Computed values

Task: estimate the scalar-relativistic r2SCAN result for an isolated pair of neutral Sc and Nb atoms (lowest electronic state found, positive if the Nb end is positive).
Answer: dipole moment at a separation of 0.6 Å 2.48 D, dipole moment at a separation of 0.7 Å 2.46 D, dipole moment at a separation of 0.8 Å 2.20 D, dipole moment at a separation of 0.9 Å 1.44 D, dipole moment at a separation of 1 Å 0.62 D and dipole moment at a separation of 1.1 Å 0.69 D

Q: What does HSE06 on r2SCAN+rVV10 geometries give for an α-In2Se3 homobilayer in the AbBcA BaCcB configuration with both tetrahedrally coordinated sides at the outer surfaces (under 8 GPa of vertical compressive stress, atomic planes lettered upward, capitals mark anions) (remark: not checked against measurements; a layer's own planes slip at some shifts, so it may keep its form only by symmetry; the stacking is a saddle in r2SCAN+rVV10 once the layers' own planes may shear)?
A: The change in average atomic-site electrostatic potential from the bottom layer to the top layer is 51.2 mV.

Task: estimate the rev-vdW-DF2 result for the band of the O-H stretch of OH bonded to two Al (the lower in wavenumber of 2 such; one mode per cell) at the reacting site before the step O-H* + SiH2Cl2 → O-SiH2Cl* + HCl on hydroxylated α-Al2O3(0001) surface with 15.3 bridging OH groups per nm² (cell area 1.4 nm²) (remark: such values missed their lab check in r2SCAN+rVV10).
Answer: harmonic frequency 3672 cm-1

Q: What does scalar-relativistic r2SCAN give for an isolated neutral F–Al atom pair (lowest state found, E_int/Vnn, with Vnn the nuclear repulsion energy) (remark: not checked against measurements)?
A: The V(r)/[Z₁Z₂e²/(4πε₀r)] at a separation of 0.1 Å is 0.525, the V(r)/[Z₁Z₂e²/(4πε₀r)] at a separation of 0.125 Å is 0.461, the V(r)/[Z₁Z₂e²/(4πε₀r)] at a separation of 0.15 Å is 0.409, the V(r)/[Z₁Z₂e²/(4πε₀r)] at a separation of 0.2 Å is 0.329, the V(r)/[Z₁Z₂e²/(4πε₀r)] at a separation of 0.25 Å is 0.265 and the V(r)/[Z₁Z₂e²/(4πε₀r)] at a separation of 0.3 Å is 0.212.

Q: What does harmonic transition-state theory on r2SCAN+rVV10//rev-vdW-DF2 give for IrCl* + H* → Ir* + HCl* on Ir(111) (remark: the same calculation in rev-vdW-DF2 missed its lab check on barriers; only an estimate, as no saddle converged)?
A: The log10 k_fwd (s⁻¹ per site, unit coverages) at 200 °C is -10.7, the log10 k_fwd (s⁻¹ per site, unit coverages) at 300 °C is -6.5, the log10 k_fwd (s⁻¹ per site, unit coverages) at 400 °C is -3.5 and the log10 of the reverse reaction rate per site in s⁻¹ at unit coverages and 300 °C is 11.8.

Task: estimate the HSE06-D3(BJ)//r2SCAN+rVV10 with a ωB97M-V cluster correction result for the reaction Si2H6(g) → SiH3* + SiH3* (dissociative adsorption) at two bonded surface atoms (bare Si and bare Si) on hydrogen-passivated silicon (110) surface outside the reaction site (1.25 nm² surface cell) (remark: not checked against measurements).
Answer: ΔE_ads before reaction (negative if bound) -0.54 eV and E_rxn (product vs. separated reactants) -2.66 eV

Task: estimate the r2SCAN on HSE06 geometries result for a substitutional fluorine impurity at the oxygen site paired with a substitutional phosphorus impurity at the silicon site in α-quartz SiO2 (P3221) (charge +1, spin 1/2, about C1 symmetry, nucleus: O with 2 Si at 1.62 Å, 2.77 Å from the atom with the most spin) (remark: this charge is never the stable one).
Answer: ¹⁷O NQCC -4.93 MHz and spin-up minus spin-down electron count in the atom's Voronoi cell 0.084 electrons

Task: estimate the LDA result for wurtzite GaN with Sc on 16.7% of the cation sites ((0001) film at 0% biaxial strain, one quasi-random Ga40Sc8N48 cell, uniform polarization reversal through the layered hexagonal structure) (remark: not checked against measurements).
Answer: energy barrier to polarisation reversal, ΔEb 443.6 meV per formula unit and ΔE between final and initial polarization states, E_final − E_initial, with dopants kept on their original sites 0.3 meV per formula unit

Task: estimate the r2SCAN ΔSCF on r2SCAN+rVV10 geometries result for a surface O atom (bonded to 3 Hf, and to Sn of the adsorbate; 1.1 Å below the adsorbate-free surface's top heavy atom) beside reacted Sn(NMe2)4 (turned into C8H25N4Sn (with H from the slab, on Hf and O)) on hydroxylated (-111) surface of monoclinic HfO2 with 2.3 terminal and 2.3 bridging OH groups per nm² (θ = 0.76 nm⁻²) (remark: its lab check passed, but had no case like this; other products may be lower).
Answer: O 1s core ionization energy (relative to the vacuum level of the surface with no adsorbate, calibrated using one experimental peak) 535.27 eV, XPS chemical shift of O 1s from the substrate component 0.07 eV, O 1s initial-state shift vs. the substrate line 0.17 eV and final-state contribution to the O 1s core-level shift relative to the substrate peak -0.10 eV

Task: estimate the PW6B95-D3(BJ)//ωB97X-D3(BJ) result for the vapor-phase oxidative addition (OA) step RhCl(PF3) + CH3CH2I → Rh(C2H5)ClI(PF3) (remark: the same calculation in ωB97M-V missed its lab check on transition metals' reaction enthalpies).
Answer: H(products) − H(reactants) at 298 K -180.9 kJ mol⁻¹

Q: What does HISS + transition-state theory with r2SCAN prefactors give for O-site vacancy in a low-density amorphous InGaZnO4 model (4.75 g/cm³) (remark: a learned potential made the glass; not checked against measurements)?
A: The standard deviation over samples of the activation energy of the defect's diffusivity at charge +2, 100 to 400 °C is 0.21 eV.

Task: estimate the LAK + Landauer transport result for O in fcc Cu (at the Σ3 (111)[1-10] coherent twin STGB) (at interstitial sites, 6.02 atoms nm⁻² of solute) (remark: the same calculation in r2SCAN missed its lab check on pure metals' clean boundaries).
Answer: excess specific resistance relative to the clean boundary 1.47 fΩ m², resistance-area product 1.50 fΩ m², electron reflection coefficient R (mean) 62.6 % and ballistic Landauer conductance per unit area 0.4172 ×10¹⁵ S/m²

Q: What does HSE06 on r2SCAN geometries give for an O atom (bonded to 1 In and 3 Zn; 3.01 Å from the defect) at an O vacancy (charge 0; the missing O was bonded to 2 In and 1 Zn; nearest metals Zn at 1.6 Å, In at 1.9 Å, In at 2.3 Å, Zn at 2.7 Å and Zn at 3.1 Å) in In-Zn-O in the amorphous phase (In:Zn at. ratio 1:3) (remark: such values missed their lab check; a learned potential made the glass; it may ionize in a larger cell; the sign means little, as η is near 1)?
A: The C_Q (e²qQ/h) of ¹⁷O is -2.27 MHz.

Q: What does RPBE//rev-vdW-DF2 give for detachment of acac from BH in BHOC(CH3)(CHC(CH3)(O))* on Co(0001), with both fragments remaining adsorbed (acac: acetylacetonate) (remark: not checked against measurements)?
A: The energy change of the surface reaction, each species adsorbed on its own is 0.51 eV.

Task: estimate the r²SCAN result for Au substituting for Ta at the (112) coherent twin boundary in Ta (Im-3m) (laterally displaced from the ideal structure).
Answer: Bader charge of Au at the site nearest the fault plane -1.60 e, shortest interatomic distance from Au at the site adjacent to the fault plane (closest site) 2.86 Å, Bader charge on Au in the bulk-like region far from the fault -1.64 e, shortest bond length of Au in the bulk-like region away from the fault 2.9 Å and ΔV_rel at a site remote from the fault plane -2.0 Å3

Q: What does r2SCAN+rVV10//rev-vdW-DF2 give for the elementary step CH2CHCCH* + * → CHCHCCH* + H* on Rh(211) (remark: the same calculation in rev-vdW-DF2 missed its lab check; the slab's lower magnetic state isn't used)?
A: The barrier height from the adsorbed reactant to the transition state is 0.59 eV and the Ea,app (from the gas-phase reactant) is -3.82 eV.